Formula; Symmetry; Case; Method; Remark; Result
LiGaSi2O6; C2/c; (001) surface, 9.9 Å film; hybrid DFT (HSE06); -; ionization energy 7.40 eV
Ca3 Cd1 O5 Sr1; #8; -; SevenNet-l3i5 (machine-learned potential); -; energy of formation -2.52 eV/atom
Bi1 In5 Mg2; #55; (100) facet, 13.6 Å thick; DFT (PBEsol); -; density of states within about 0.2 eV of the Fermi level 0.460 states/eV per atom
Cu1 Ni1 Y1 Zn1; #160; (112̄0) facet, 4.1 Å thick; rMS-RPBEl; doubtful: it includes the strain energy of another functional's geometry; surface energy 1.32 J/m2
Ba3Sr3Mg2; Immm; -; DFT (PBEsol); -; bulk modulus 13 GPa
HfTi3Zn4; P4/mmm; neutral Hf-on-Ti antisite (site 1 of 2), 32-atom cell, from the pure elements; hybrid DFT (HSE06); doubtful: it includes the strain energy of another functional's geometry; defect formation energy 0.02 eV
Mo1 Se1 Te1; -; bismuth on the tellurium site (Bi(Te)) in a sheet, 1 out of 12; DFT-LDA; doubtful; work function 5.02 eV
Sc2AuAl3; P63/mmc; (10-10) surface, 9.3 Å film; hybrid DFT (HSE06); doubtful: it includes the strain energy of another functional's geometry; surface energy 1.35 J/m2
Cd3CoO4; Pm-3m; -; PET-OMat-S (machine-learned potential); not the ground state; elastic Debye temperature 351.4 K
Br2 Cl3 Cs2 In1; #42; -; DFT (r2SCAN); -; "density 3.471 g/cm³; mean distance to the nearest neighbour 2.793 Å; lattice constant a 10.97 Å; lattice constant b 11.15 Å; lattice constant c 10.11 Å; mean distance from Cl to its nearest neighbour 2.459 Å"
Al2 K1 Nb1 O6; #15; neutral oxygen-site vacancy (V(O)) (site 2 of 3), 40-atom cell, chemical potentials of the pure elements; SevenNet-l3i5 (machine-learned potential); -; defect formation energy 5.17 eV
Cu2 Ga2 La1 Mg1; #164; (101̄0) facet, 11.0 Å thick; BLYP; -; calculated band gap 0.00 eV
C8 Si5 Ta3; #6; aluminum on the silicon site (Al(Si)) (site 4 of 5), 1 out of 10; HSEsol; -; density of states within about 0.4 eV of the Fermi level 0.285 states/eV per atom
Ge1 O8 Ti3; #3; neutral germanium-on-titanium antisite defect (Ge(Ti)) (site 3 of 3), periodic cell with 24 atoms; hybrid DFT (HSE06); -; "calculated widest gap near the Fermi level 3.808 eV; calculated gap between filled and empty levels 3.808 eV"
Rh9 Si2 Sn3 Y3; #189; scandium on the yttrium site (Sc(Y)), 1 out of 6; hybrid DFT (HSE06); -; density of states within about 0.4 eV of the Fermi level 0.194 states/eV per atom
Pb4GeTe5; R-3m; (11-20) surface, 8.9 Å film; DFT (r2SCAN); -; "mean distance to the nearest neighbour 2.979 Å; distance between the film's outermost nuclei 7.194 Å; shortest distance between two atoms 2.762 Å"
Se1 Te2; -; neutral selenium-on-tellurium antisite defect (Se(Te)) (3-fold site) in a sheet, periodic cell with 48 atoms; hybrid DFT (HSE06); -; "height between the outermost atoms 3.460 Å; mean outward shift of the defect site's first shell of neighbours -0.009 Å; largest shift of a host atom 0.068 Å"
Al3 N6 Sc2 Y1; #164; -; optB88-vdW; -; calculated gap between filled and empty levels 0.090 eV
minium (Pb₃O₄); -; sodium on the lead site (Na(Pb)) (6-fold site), 1 out of 12; DFT (r2SCAN); -; "lattice constant a 8.667 Å; lattice constant c 6.769 Å; mean distance from the doped site to its 6 nearest neighbours 2.342 Å; change in volume per atom -3.228 %"
Hf2 O6 Ti1; #136; (001) facet, 4.7 Å thick; HSE06+BSE; -; "binding energy of the lowest direct exciton 1.320 eV; energy of the lowest bright exciton 2.503 eV"
Cd6 Hg1 S6 Se1; #160; neutral cadmium-site vacancy (V(Cd)) (site 4 of 6), 42-atom cell, chemical potentials of the pure elements; DFT (PBEsol); -; defect formation energy 4.01 eV
Ca5Mg; P-6m2; (11-20) surface, 3.8 Å film; DFT (r2SCAN); -; "mean distance to the nearest neighbour 3.636 Å; distance between the film's outermost nuclei 2.225 Å; shortest distance between two atoms 3.357 Å"
Br2 Po2 Th1; #12; -; DFT (PBEsol); -; volume 34.8 Å³/atom
β-OsP₄; #2; (001) facet, 18.7 Å thick; HISS; -; electron affinity 4.28 eV